{"formula": "Ru(CH2C(CH)CH2)(CO)3* → Ru(CO)3* + CH2C(CH)CH2* on Ru(10-15)", "xc": "optB88-vdW//rev-vdW-DF2", "remark": "this method puts whole depositions too far uphill", "energy of reaction with all species adsorbed separately [eV]": -0.38}
{"formula": "bond scission of adsorbed CH3CH2OH that gives CH2CH2OH* and H* on molybdenum (110)", "xc": "r2SCAN+rVV10//rev-vdW-DF2", "remark": "not checked against measurements", "energy of reaction with all species adsorbed separately [eV]": -0.67}